DFT results

DFT-r2SCAN run on tetragonal ThCo₂B₂C (I4/mmm, No. 139) finished: formation enthalpy = -0.42 eV per atom
VASP (PBE) run on Sb in Si(001) under H at Δμ = −0.35 eV finished: surface energy γ = 0.613 J/m2, critical Δμ for surface clearing = -0.947 eV, average surface stress τ_avg = 0.485 N/m, distance to the nearest phase boundary = 0.23 eV, energy of segregation = -1.38 eV